[r2SCAN] Al_Si defect near the interface of SiO2 with the polar faces of Al0.25Ga0.75N, SiO2/Al0.25Ga0.75N interface #2 (N-polar, (000-1)), 5.7 Å on the amorphous SiO2 side, bonded to 4 O (remark: one site in one model; one charge is only metastable; includes a wider rearrangement of the stack; involves a charge at which the stack's own anions bond to each other; not converged with the cell's size; the same calculation in HSE06 missed its lab check): (+2/0) charge transition level above the VBM of Al0.25Ga0.75N = -0.20 eV